According to r2SCAN+rVV10//rev-vdW-DF2, the reaction AlHF2* → AlF2* + H* on Mo(110) (remark: the same calculation in rev-vdW-DF2 missed its lab check) has a transition-state energy relative to the gas-phase reactant of -2.77 eV.